Computed values

* gas-phase reaction Sn(OMe)4 + H2S → Sn(OMe)3(SH) + MeOH: ωB97M(2)//PBE0-D3(BJ) (remark: not checked against measurements; the reactants first form a complex; the barrier from the reactants' complex may be much higher) HTS − ΣH(separated reactants) at 298 K, one step -0.8 kJ/mol
* an isolated pair of neutral Cl and Ge atoms, lowest electronic state found, classical scattering by the repulsive part of the potential, by centre-of-mass energy: scalar-relativistic PBE0 (remark: not checked against measurements) σMT(E = 100 eV) 3.53 Å², σMT(E = 300 eV) 2.03 Å², σMT(E = 1000 eV) 1.03 Å², σMT(E = 3000 eV) 0.494 Å²
* Ti(CH3CH(CH3)O)(CH3C(CH3)O) adsorbed on Si-terminated C54-TiSi2(111): r²SCAN+rVV10//rev-vdW-DF2 (remark: the same calculation in rev-vdW-DF2 missed its lab check) E_f (vs. Ti(s), CH4(g), H2O(g), H2(g)) 1.81 eV
* subsurface interstitial H under the Ni-terminated δ-Ni2Si(100) surface, axes b < a < c, 1.9 H atoms/nm², most stable site 2.15 to 4.3 Å deep: BEEF-vdW on rescaled rev-vdW-DF2 geometries (remark: the same calculation in rev-vdW-DF2 missed its lab check on pure metals; the clean slab may be magnetic) hydrogen absorption energy E_abs referenced to gas-phase 1/2 H2 (negative values are exothermic) 1.04 eV
* ruthenium monoaluminide (Pm-3m, no. 221), large monolayer island on the Al-ended (100) surface, unreconstructed, Wulff shape at 0 K from the step along [010] and the step along [011]: RPBE on rescaled PBEsol geometries (remark: the same calculation in r2SCAN+rVV10 missed its lab check) island shape anisotropy (largest width over smallest width) 1.13, total length of steps along [010], normalized to the island perimeter 38 %, total length of steps along [011], normalized to the island perimeter 62 %
* bare TiN(100), reaction RuCp2 → C10H9Ru* + H* (by C-H scission, on the surface's metal atoms; RuCp2 = bis(cyclopentadienyl)ruthenium), 1.16 nm² cell, gas at 10 Pa: transition-state theory on rev-vdW-DF2//r²SCAN+rVV10 (remark: this method missed its lab check on sticking probabilities; a structure isn't fully relaxed) log10 of the reverse rate constant in s⁻¹ at 250 °C 12.3
* gas-phase ion-pair formation e⁻ + Sn(vinyl)3 → Sn(vinyl)2⁺ + C2H3⁻ + e⁻: B2GP-PLYP-D3(BJ)//ωB97X-D3(BJ) (remark: not checked against measurements) thermochemical threshold Eth(0 K) 8.94 eV
* S on Sn's site in free-standing monolayer SnS (puckered): r²SCAN+rVV10+SOC (remark: the same atoms are lower as another defect; one charge is never the lowest in HSE06 (negative U); such values missed their lab check) trap level Et − Ev (+1/0) -0.04 eV, trap depth Ec − Et (+1/0) 1.82 eV, (+1/0) charge transition level relative to the vacuum level -5.00 eV, trap level Et − Ev (0/−1) 0.75 eV, trap depth Ec − Et (0/−1) 1.04 eV, (0/-1) charge transition level relative to the vacuum level -4.22 eV
* Mo (Im-3m), Ag migration by the vacancy mechanism, on Mo's site, paired with a vacancy of Mo: RPBE on r²SCAN geometries (remark: the same calculation in r2SCAN missed its lab check on differences between solutes) activation energy of diffusion with equilibrium vacancies 3.48 eV, diffusion activation energy at constant vacancy concentration 0.69 eV
* Ta at the Cu(111)/TiN(111) coincidence interface with Ti-terminated TiN, substituting for Cu 1.1 Å from the interface plane, one solute atom per 0.66 nm², matched at 4:3 surface cells, rotated by 30°, TiN strained by -2.4% and -2.4%: r2SCAN (remark: not checked against measurements; an idealized interface, with no sites tried inside the TiN) impurity segregation energy with respect to the substitutional position in bulk Cu (negative = attractive) -0.17 eV
* gaseous YHCl, name: chlorohydridoyttrium: ωB97M-V//ωB97X-D3(BJ) (remark: not checked against measurements) adiabatic electron affinity 1.16 eV
* the gas-phase dissociation NiPr2⁻ → NiPr + iPr⁻, parent molecule: diisopropylaminyl radical: ωB97M-V//ωB97X-D3(BJ) (remark: not checked against measurements) dissociation energy at 0 K 4.10 eV
* Si–Ir pair (neutral atoms, isolated), lowest electronic state found, classical scattering by the repulsive part of the potential, by centre-of-mass energy: scalar-relativistic Hartree-Fock (remark: not checked against measurements) σMT(E = 100 eV) 3.93 Å², σMT(E = 300 eV) 2.46 Å², σMT(E = 1000 eV) 1.29 Å², σMT(E = 3000 eV) 0.657 Å²
* hydroxylated monoclinic ZrO2(-111), with 4.5 bridging OH per nm², reaction RuCpEt(CO)2 → Ru(C5H5)Et(CO)* + CO (RuCpEt(CO)2 = dicarbonyl(cyclopentadienyl)(ethyl)ruthenium), 1.33 nm² cell: HSE06-D3(BJ)//r²SCAN+rVV10 (remark: r2SCAN+rVV10 missed its lab check on barriers) activation barrier relative to the adsorbed state 2.00 eV, TS energy relative to separated reactants 0.95 eV
* clean Si(111)-2×2 with adatoms, reaction SiH3Cl(g) → SiH2Cl* + H* (dissociative adsorption; SiH2Cl goes to the Si rest atom and H to the Si adatom) at an adatom and the nearest rest atom (bare Si and bare Si), 1.54 nm² cell: transition-state theory on HSE06-D3(BJ)//r²SCAN+rVV10 (remark: r2SCAN+rVV10 missed its lab check on barriers) log10(k/s⁻¹) from the adsorbed state at 800 °C 8.9, log10(k/s⁻¹) from the adsorbed state at 1000 °C 9.2
* Si–O bond-breaking reaction of the SiO2 model cluster SiF3-OSiH3 with HF and HCl in water, 3 further explicit waters, etchant at 1 mol/L, its parts already together, associative path: DLPNO-CCSD(T)/CBS//B3LYP-D4 plus ωB97M-V/SMD solvation (remark: this method missed its lab check; in ωB97M-V/SMD it lies below a neighboring minimum, so is no barrier from that side) ΔG of TS2 vs. separated reactants (H transfer, 25 °C) 34.1 kJ/mol, TS3 free energy referenced to the free reactants (Si-O bond making, 25 °C) 31.2 kJ/mol
* the gas-phase dissociation InMe2(nBu)⁻ → InMe(nBu)⁻ + CH3: ωB97M-V//ωB97X-D3(BJ) (remark: not checked against measurements) dissociation energy at 0 K 1.73 eV
* Zn/O co-substituted wurtzite GaN (8.33% of cation sites Zn, 8.33% of anion sites O), stress-free, one quasi-random Ga44Zn4N44O4 cell: PBEsol (remark: the same calculation in HSE06 missed its lab check) computed energy band gap (counting any defect levels) 1.65 eV
* TiH(CH3)Cl2_ad → Ti(CH3)Cl2_ad + H_ad on Al-terminated γ-TiAl (110): rev-vdW-DF2 (remark: this method puts whole depositions too far uphill) ΔE of reaction with adsorbates at infinite separation 0.00 eV
* surface decomposition of CH3C(CH)O* to CH2C(CH)O* + H* on the Si termination of NiSi2(111): r²SCAN+rVV10//rev-vdW-DF2 (remark: not checked against measurements) ΔE of reaction with adsorbates at infinite separation 0.43 eV
* gas-phase ion-pair formation e⁻ + GeMe2F2 → GeMeF2⁻ + CH3⁺ + e⁻: ωB97M-V//ωB97X-D3(BJ) (remark: not checked against measurements) thermochemical threshold Eth(0 K) 10.70 eV
* Pt5Bi8I3 (C2/m, no. 12), r2SCAN structure, axes b < c < a: LAK + Boltzmann transport with a constant mean free path (remark: not checked against measurements; without dispersion, so weakly bound layers or chains may lie too far apart) transverse ordinary magnetoresistance Δρ/ρ0 (three-axis mean, B × mean free path = 100 T·nm) 2.3 %, transverse ordinary magnetoresistance Δρ/ρ0 (three-axis mean, B × mean free path = 1000 T·nm) 82 %, three-axis-averaged longitudinal orbital magnetoresistance at Bλ = 100 T·nm 1.4 %, three-axis-averaged longitudinal orbital magnetoresistance at Bλ = 1000 T·nm 30 %
* zinc-blende GaAs (F-43m), As on Ga's site, net spin 0 μB at charge +2 and 1 μB at charge +1: HISS + one-dimensional multiphonon theory with HSE06 coupling (remark: from an extrapolated curve; other routes probably dominate; such values missed their lab check badly, and real capture can be far faster) direct non-radiative multiphonon capture cross-section for electrons at 300 K, defect initially in charge state +2 1.8e-24 cm²
* second intermediate in the aqueous cleavage of the Si-O bond of Si(OH)3-OSiH3 (a cluster model of SiO2) by NH2OH (by its O), 3 further explicit waters, etchant at 1 mol/L, associative path; at this point: adduct: B3LYP-D4/C-PCM r(Si–O_leaving) 1.900 Å
* zinc-blende BP (F-43m), interstitial H: HSE06 (remark: not checked against measurements) no-phonon line energy for hole trapping by the defect in charge state 0 0.96 eV, Franck–Condon shift for hole capture at charge 0 0.27 eV, mean phonon energy ħω for hole capture at q = 0 129 meV, classical hole capture barrier (q = 0) 0.45 eV, photoluminescence peak energy for radiative recombination of a valence-band hole with the defect in charge state 0 0.70 eV, 300 K emission peak width (FWHM) for capture of a VBM hole by the 0 charge state 0.44 eV
* gas-phase dissociative ionization e⁻ + TiCp(OMe) → Ti(OMe) + Cp⁺ + 2 e⁻: r²SCAN-D4//ωB97X-D3(BJ) (remark: not checked against measurements; a ground state's spin is unsure) thermochemical threshold Eth(0 K) 12.65 eV
* alpha-quartz silicon(IV) oxide (P3_221, no. 154), Zr–vacancy defect pair (Zr_Si–V_Si), charge 0, atom: Zr with 6 O at 1.91 to 2.79 Å, part of the defect: HSE06 ΔSCF on r²SCAN geometries (remark: such values missed their lab check, which had only other elements) Zr 3d core-level binding energy shift relative to substitutional Zr on the Si site in charge state 0 0.52 eV
* polar Pca2_1 Hf0.5Zr0.5O2(001) slab between the (110) faces of two molybdenum electrodes shorted together, 8 cation planes thick, ordered alloy, bcc Mo strained to fit the film, abrupt single-domain model, polarization counted from cubic fluorite, polarized from bottom to top, with one O vacancy between cation planes 3 and 4 from the bottom, on a site that is threefold in the bulk, one per 79 Å², neutral cell, planes counted from the interface that the polarization points away from: r²SCAN+rVV10 (remark: not checked against measurements; the defect is spread over several sites) band shift ΔE in cation layer 7 (defective minus pristine, Fermi levels aligned) -0.03 eV, band shift ΔE in cation layer 8 (defective minus pristine, Fermi levels aligned) 0.02 eV
* polar orthorhombic (Pca21) Hf0.5Zr0.5O2 with Ge on 6.25% of the cation sites and Ti on 6.25% of the cation sites, stress-free, one quasi-random Hf14Zr14Ge2Ti2O64 cell: PBEsol (remark: not checked against measurements; uncertain, as one strain is very soft) polycrystalline bulk modulus in the Hill approximation 178 GPa, G_VRH 90 GPa
* O/Cu(110) with 1.4 O atoms nm⁻² adsorbed on the originally clean surface, reaction O(g) → O(surface), 0.72 nm² cell: RPBE//r²SCAN+rVV10 (remark: r2SCAN+rVV10 missed its lab check) average reaction energy from zero to this coverage -4.05 eV
* amorphous indium zinc oxide (1:2 In:Zn) with one O replaced by Cl, at an O site originally bonded to Zn at 1.95 Å, Zn at 2.03 Å, In at 2.12 Å, In at 2.51 Å, Fermi level at the conduction band minimum, against ½Cl2 and ½O2: DD-PBE0 (remark: a learned potential made the glass; not checked against measurements; one site in one model; includes a lasting rearrangement of the glass) formation energy of the defect in the -1 charge state 2.18 eV
* reaction Ru(C2H5)Cp(CO)2* → Ru(C2H4)Cp(CO)2* + H* on Ru(10-11): harmonic transition-state theory on r²SCAN+rVV10//rev-vdW-DF2 (remark: the same calculation in rev-vdW-DF2 missed its lab check on barriers; a ligand is bound by another atom than usual) log10(k_rev/s⁻¹) at 300 °C, per site at unit coverages -10.2